Calculated properties

Task: estimate the r2SCAN+rVV10 result for C$_9$H$_3$BCl$_4$F$_2$N$_2$ in P$\bar{1}$, No. 2.
Answer: hole effective mass m$_h$* at 21° to the [1$\bar{1}$0] axis 1.6 m_e, hole effective mass m$_h$* at 27° to the [01$\bar{1}$] axis 6.2 m_e and hole effective mass m$_h$* at 5° to the [101] axis 11 m_e

Q: What does r2SCAN+rVV10 give for Br$_6$CsNaNp in P$\bar{3}$1c, No. 163?
A: The m$_h$* (ab plane) is 47 m_e and the c-axis hole effective mass is 48 m_e.

Task: estimate the r2SCAN meta-GGA result for N$_8$Na$_3$Ta$_3$W in R$\bar{3}$m, No. 166.
Answer: m$_h$* (ab plane) 0.27 m_e and c-axis hole effective mass 12 m_e

Q: What does r2SCAN+rVV10 give for RbSe$_3$Tl in Cmc2$_1$, No. 36?
A: The effective mass of holes in the a direction is 1.0 m_e, the c-axis hole effective mass is 2.1 m_e and the m*$_h$,b is 2.1 m_e.

Q: What does r2SCAN+rVV10 give for K2SrMgBr6 in P21/c?
A: The m$_h$* (2° from c*) is 4.0 m_e, the effective mass of holes at 2° to the a-axis is 11 m_e and the m*$_h$,b is 14 m_e.

Q: What does r2SCAN meta-GGA give for Cs$_3$F$_8$Sb in P6$_3$mc, No. 186?
A: The c-axis hole effective mass is 4.9 m_e.

Q: What does r2SCAN+U give for AlMnO$_6$Te in C2/c, No. 15?
A: The m$_h$* along [101] is 1.7 m_e, the m*$_h$,b is 1.8 m_e and the effective mass of holes at 27° to the a-axis is 6.3 m_e.

Q: What does r2SCAN+rVV10 give for Ca2Zn2Sb3 in C2/m?
A: The m*$_h$,b is 0.13 m_e, the m$_h$* (17° from c*) is 0.62 m_e and the effective mass of holes at 17° to the a-axis is 1.5 m_e.

Task: estimate the r2SCAN+rVV10 result for Li$_2$Rb$_2$Se$_4$Ti in P4$_2$/mcm, No. 132.
Answer: m$_h$* (ab plane) 1.2 m_e and c-axis hole effective mass 0.80 m_e

Task: estimate the r2SCAN+rVV10 result for O$_5$Sn$_2$W in P2$_1$/c, No. 14.
Answer: hole effective mass m$_h$* at 7° from the (100) normal 2.0 m_e, effective mass of holes at 7° to the c-axis 3.2 m_e and m*$_h$,b 6.3 m_e

Task: estimate the r2SCAN+rVV10 result for C$_{12}$H$_{10}$Cl$_2$N$_6$O$_8$ in P$\bar{1}$, No. 2.
Answer: effective mass of holes in the a direction 2.2 m_e

Task: estimate the r2SCAN meta-GGA result for NaO$_6$SbSr$_3$ in R$\bar{3}$c, No. 167.
Answer: m$_h$* (ab plane) 3.3 m_e and c-axis hole effective mass 2.5 m_e

Q: What does r2SCAN meta-GGA give for Ag$_5$S$_6$Sr$_2$Y in C2/m, No. 12?
A: The m*$_h$,b is 0.79 m_e, the hole effective mass m$_h$* at 11° to the [10$\bar{1}$] axis is 1.0 m_e and the m$_h$* along [101] is 2.7 m_e.

Q: What does r2SCAN+U give for MnTcO4Cl in C2/m?
A: The hole effective mass m$_h$* at 5° to the [101] axis is 4.9 m_e, the hole effective mass m$_h$* at 3° to the [10$\bar{1}$] axis is 9.2 m_e and the m*$_h$,b is 24 m_e.

Task: estimate the r2SCAN+U+rVV10 result for Cs$_2$CuI$_6$Mn in I4/mmm, No. 139.
Answer: m$_h$* (ab plane) 0.57 m_e and c-axis hole effective mass 8.9 m_e

Task: estimate the r2SCAN+rVV10 result for C$_{12}$H$_{28}$N$_4$O$_2$P$_2$ in P$\bar{1}$, No. 2.
Answer: hole effective mass m$_h$* at 23° to the [1$\bar{1}$1] axis 1.7 m_e, hole effective mass m$_h$* at 9° to the [111] axis 2.5 m_e and hole effective mass m$_h$* at 25° to the [11$\bar{1}$] axis 12 m_e

Q: What does r2SCAN+rVV10 give for Br$_6$Np$_2$Tl in C2/m, No. 12?
A: The hole effective mass m$_h$* at 5° to the [10$\bar{1}$] axis is 1.3 m_e, the m*$_h$,b is 3.8 m_e and the hole effective mass m$_h$* at 10° to the [101] axis is 19 m_e.

Task: estimate the r2SCAN+U result for BiNiNpO6 in P-31c.
Answer: m$_h$* (ab plane) 2.8 m_e and c-axis hole effective mass 0.98 m_e

Task: estimate the r2SCAN meta-GGA result for CuGaSe$_3$Zn in Cm, No. 8.
Answer: m*$_h$,b 0.24 m_e and c-axis hole effective mass 1.3 m_e

Task: estimate the r2SCAN meta-GGA result for BiIrMgO$_6$ in P$\bar{3}$1c, No. 163.
Answer: m$_h$* (ab plane) 4.8 m_e and c-axis hole effective mass 6.1 m_e

Task: estimate the r2SCAN+rVV10 result for C$_{11}$H$_{20}$Cl$_2$GeN$_2$ in Cc, No. 9.
Answer: hole effective mass m$_h$* at 3° to the [101] axis 16 m_e and hole effective mass m$_h$* at 15° to the [10$\bar{1}$] axis 40 m_e

Q: What does r2SCAN+rVV10 give for AlBr$_6$Ga$_3$ in Cmc2$_1$, No. 36?
A: The effective mass of holes in the a direction is 1.9 m_e, the c-axis hole effective mass is 3.8 m_e and the m*$_h$,b is 12 m_e.

Task: estimate the r2SCAN meta-GGA result for H$_3$Rb in R3m, No. 160.
Answer: m$_h$* (ab plane) 13 m_e and c-axis hole effective mass 1.5 m_e

Q: What does r2SCAN meta-GGA give for AsBa$_2$FeO$_3$Sc in P4/nmm, No. 129?
A: The m$_h$* (ab plane) is 1.0 m_e.

Q: What does r2SCAN meta-GGA give for CdCuNp$_2$O$_8$ in Cmmm, No. 65?
A: The m*$_h$,b is 18 m_e.

Task: estimate the r2SCAN meta-GGA result for LaRhSe3 in Pnma.
Answer: m*$_h$,b 0.40 m_e, effective mass of holes in the a direction 0.96 m_e and c-axis hole effective mass 1.3 m_e

Q: What does r2SCAN meta-GGA give for F$_8$H$_2$Na$_2$Pd in C2/m, No. 12?
A: The m*$_h$,b is 18 m_e and the m$_h$* (22° from c*) is 37 m_e.

Task: estimate the r2SCAN+rVV10 result for BeCrCs$_2$Se$_4$ in Fddd, No. 70.
Answer: effective mass of holes in the a direction 1.7 m_e, c-axis hole effective mass 4.3 m_e and m*$_h$,b 13 m_e

Q: What does r2SCAN meta-GGA give for CaCu$_2$La$_2$O$_6$ in I4/mmm, No. 139?
A: The m$_h$* (ab plane) is 0.37 m_e.

Task: estimate the r2SCAN+U result for F$_5$FeLi$_2$ in Cmcm, No. 63.
Answer: c-axis hole effective mass 10 m_e and m*$_h$,b 13 m_e

Task: estimate the r2SCAN+rVV10 result for Cs$_4$GeS$_4$ in P4$_2$/nmc, No. 137.
Answer: m$_h$* (ab plane) 3.0 m_e and c-axis hole effective mass 2.0 m_e

Task: estimate the r2SCAN meta-GGA result for Ca3Hf3MoN8 in R-3m.
Answer: m$_h$* (ab plane) 0.37 m_e and c-axis hole effective mass 2.2 m_e